DFT results

Cd5S3SeTe in Imm2 by DFT-PBEsol -> shear modulus (VRH average) 15.91 GPa, polycrystalline Young's modulus (Hill) 43.50 GPa, Hill-averaged Poisson ratio 0.367, longitudinal acoustic velocity (polycrystalline average) 3.781 km s⁻¹, aggregate shear-wave velocity V_S 1.732 km s⁻¹
V2IrRh5 in Amm2 by PET-OMAD-S (machine-learned potential) -> shear modulus (VRH average) 145.5 GPa, polycrystalline Young's modulus (Hill) 371.6 GPa, highest phonon frequency at q = 0 for the cell used in the calculation 264.2 cm-1, Hill-averaged Poisson ratio 0.277, longitudinal acoustic velocity (polycrystalline average) 6.103 km s⁻¹, aggregate shear-wave velocity V_S 3.388 km s⁻¹
YAgCuIn in F-43m by PET-OMat-S (machine-learned potential) -> shear modulus (VRH average) 26.83 GPa, polycrystalline Young's modulus (Hill) 72.12 GPa, elastic stiffness constant C11 99.16 GPa, elastic stiffness constant C12 65.86 GPa, elastic stiffness constant C44 36.95 GPa, Hill-averaged Poisson ratio 0.344
KSrRhH6 in F-43m by PET-OMat-S (machine-learned potential) -> shear modulus (VRH average) 17.25 GPa, polycrystalline Young's modulus (Hill) 43.87 GPa, elastic stiffness constant C11 57.18 GPa, elastic stiffness constant C12 19.44 GPa, elastic stiffness constant C44 16.25 GPa, Hill-averaged Poisson ratio 0.272
Ba2Ir2Al7In in P2/m by PET-OMat-S (machine-learned potential) -> shear modulus (VRH average) 39.68 GPa, polycrystalline Young's modulus (Hill) 96.07 GPa, highest phonon frequency at q = 0 for the cell used in the calculation 453.7 cm-1, ΔE_mix vs. Pmma BaIrIn4 and Pmma BaIrAl4 63.10 meV per atom, Hill-averaged Poisson ratio 0.211, longitudinal acoustic velocity (polycrystalline average) 4.268 km s⁻¹
RuPdGa2 in P4/mmm by PET-MAD-S 1.6 (machine-learned potential) -> shear modulus (VRH average) 76.01 GPa, polycrystalline Young's modulus (Hill) 199.4 GPa, elastic stiffness constant C11 271.0 GPa, elastic stiffness constant C12 151.2 GPa, elastic stiffness constant C13 113.3 GPa, elastic stiffness constant C33 292.3 GPa
CaRu4Ge6 in I-42m by DFT-PBEsol -> shear modulus (VRH average) 64.82 GPa, polycrystalline Young's modulus (Hill) 169.6 GPa, elastic stiffness constant C11 217.5 GPa, elastic stiffness constant C12 107.0 GPa, elastic stiffness constant C13 107.9 GPa, elastic stiffness constant C33 245.3 GPa
GaAl3Sb2As2 in Amm2 by PET-OMat-S (machine-learned potential) -> shear modulus (VRH average) 32.81 GPa, polycrystalline Young's modulus (Hill) 82.23 GPa, highest phonon frequency at q = 0 for the cell used in the calculation 339.7 cm-1, Hill-averaged Poisson ratio 0.253, empirical Vickers hardness estimate 4.954 GPa, longitudinal acoustic velocity (polycrystalline average) 4.853 km s⁻¹
CsLiHgSe2 in I-4m2 by PET-OMAD-S (machine-learned potential) -> shear modulus (VRH average) 13.47 GPa, polycrystalline Young's modulus (Hill) 33.93 GPa, elastic stiffness constant C11 50.65 GPa, elastic stiffness constant C12 10.36 GPa, elastic stiffness constant C13 15.02 GPa, elastic stiffness constant C33 31.98 GPa
Mg2ZnNiO4 in Cmmm by DFT-HSE06 (remark: not the ground state) -> shear modulus (VRH average) 110.2 GPa, polycrystalline Young's modulus (Hill) 275.4 GPa, highest spin moment of any atom 1.724 μ_B, ΔE_mix vs. Cmmm Mg3NiO4 and Cmmm Zn3NiO4 -3.361 meV per atom, Hill-averaged Poisson ratio 0.250, longitudinal acoustic velocity (polycrystalline average) 7.929 km s⁻¹
TiMn4Te4 in I4/m by MACE-MPA-0 (machine-learned potential) -> shear modulus (VRH average) 23.05 GPa, polycrystalline Young's modulus (Hill) 58.46 GPa, elastic stiffness constant C11 60.88 GPa, elastic stiffness constant C12 40.98 GPa, elastic stiffness constant C13 23.01 GPa, elastic stiffness constant C33 82.58 GPa
Sc4IrCu2Zn in R-3m by MACE-MPA-0 (machine-learned potential) -> shear modulus (VRH average) 47.50 GPa, polycrystalline Young's modulus (Hill) 121.8 GPa, elastic stiffness constant C11 158.0 GPa, elastic stiffness constant C12 61.23 GPa, elastic stiffness constant C13 55.18 GPa, elastic stiffness constant C33 177.9 GPa
Lu2S2Te in Immm by DFT-r2SCAN -> shear modulus (VRH average) 27.73 GPa, polycrystalline Young's modulus (Hill) 71.00 GPa, Hill-averaged Poisson ratio 0.280, longitudinal acoustic velocity (polycrystalline average) 3.778 km s⁻¹, aggregate shear-wave velocity V_S 2.087 km s⁻¹, Θ_D (elastic) 227.3 K
CrFeCo2 in I-4m2 by MACE-MPA-0 (machine-learned potential) -> shear modulus (VRH average) 82.90 GPa, polycrystalline Young's modulus (Hill) 213.9 GPa, elastic stiffness constant C11 226.0 GPa, elastic stiffness constant C12 157.9 GPa, elastic stiffness constant C13 136.6 GPa, elastic stiffness constant C33 217.7 GPa
TaAgPt3 in Cm by SevenNet-0 (machine-learned potential) -> shear modulus (VRH average) 42.97 GPa, polycrystalline Young's modulus (Hill) 120.7 GPa, highest phonon frequency at q = 0 for the cell used in the calculation 156.9 cm-1, ΔE_mix vs. I4/m TaAg4 and I4/m TaPt4 -53.03 meV per atom, Hill-averaged Poisson ratio 0.404, longitudinal acoustic velocity (polycrystalline average) 3.873 km s⁻¹
Rh4Pt5Zn in P4/mmm by MACE-MPA-0 (machine-learned potential) -> shear modulus (VRH average) 89.47 GPa, polycrystalline Young's modulus (Hill) 238.0 GPa, elastic stiffness constant C11 376.9 GPa, elastic stiffness constant C12 136.6 GPa, elastic stiffness constant C13 191.5 GPa, elastic stiffness constant C33 306.7 GPa
Ba2SrCaS4 in Cmmm by DFT-PBEsol -> shear modulus (VRH average) 29.86 GPa, polycrystalline Young's modulus (Hill) 74.88 GPa, ΔE_mix vs. Cmmm Sr3CaS4 and Cmmm Ba3CaS4 39.08 meV per atom, Hill-averaged Poisson ratio 0.254, longitudinal acoustic velocity (polycrystalline average) 4.844 km s⁻¹, aggregate shear-wave velocity V_S 2.783 km s⁻¹
Sr3BiO6 in R-3 by MACE-MPA-0 (machine-learned potential) -> shear modulus (VRH average) 34.64 GPa, polycrystalline Young's modulus (Hill) 88.92 GPa, elastic stiffness constant C11 135.9 GPa, elastic stiffness constant C12 55.91 GPa, elastic stiffness constant C13 36.57 GPa, elastic stiffness constant C33 99.17 GPa
Ba8Cu5AuZn2 in Fmm2 by PET-OMAD-S (machine-learned potential) (remark: doubtful: it relaxed to a cell whose proportions differ from the given one's by over 8%) -> shear modulus (VRH average) 9.51 GPa, polycrystalline Young's modulus (Hill) 24.90 GPa, highest phonon frequency at q = 0 for the cell used in the calculation 153.0 cm-1, Hill-averaged Poisson ratio 0.309, longitudinal acoustic velocity (polycrystalline average) 2.429 km s⁻¹, aggregate shear-wave velocity V_S 1.276 km s⁻¹
Hf3Se4 in C2/m by PET-OMat-S (machine-learned potential) -> shear modulus (VRH average) 29.92 GPa, polycrystalline Young's modulus (Hill) 78.98 GPa, Hill-averaged Poisson ratio 0.320, longitudinal acoustic velocity (polycrystalline average) 3.521 km s⁻¹, aggregate shear-wave velocity V_S 1.812 km s⁻¹, Θ_D (elastic) 215.1 K
Zn3HgSSe3 in Pm by MACE-MPA-0 (machine-learned potential) -> shear modulus (VRH average) 21.42 GPa, polycrystalline Young's modulus (Hill) 56.76 GPa, Hill-averaged Poisson ratio 0.325, longitudinal acoustic velocity (polycrystalline average) 3.822 km s⁻¹, aggregate shear-wave velocity V_S 1.947 km s⁻¹, Θ_D (elastic) 223.8 K
Fe12GaGe3 in Imm2 by PET-OMat-S (machine-learned potential) -> shear modulus (VRH average) 66.25 GPa, polycrystalline Young's modulus (Hill) 168.5 GPa, highest phonon frequency at q = 0 for the cell used in the calculation 284.6 cm-1, ΔE_mix vs. P63/mmc Fe3Ge and P63/mmc Fe3Ga -1.792 meV per atom, Hill-averaged Poisson ratio 0.272, longitudinal acoustic velocity (polycrystalline average) 5.053 km s⁻¹
TaNb3Ni12 in Immm by MACE-MPA-0 (machine-learned potential) -> shear modulus (VRH average) 103.6 GPa, polycrystalline Young's modulus (Hill) 269.5 GPa, highest phonon frequency at q = 0 for the cell used in the calculation 245.2 cm-1, ΔE_mix vs. I4/mmm TaNi3 and I4/mmm NbNi3 -2.880 meV per atom, Hill-averaged Poisson ratio 0.300, longitudinal acoustic velocity (polycrystalline average) 6.137 km s⁻¹
MgAg2SiTe2S2 in C2 by DFT-r2SCAN -> shear modulus (VRH average) 15.26 GPa, polycrystalline Young's modulus (Hill) 41.50 GPa, ΔE_mix vs. I-42m MgAg2SiTe4 and I-42m MgAg2SiS4 20.55 meV per atom, Hill-averaged Poisson ratio 0.360, longitudinal acoustic velocity (polycrystalline average) 3.850 km s⁻¹, aggregate shear-wave velocity V_S 1.803 km s⁻¹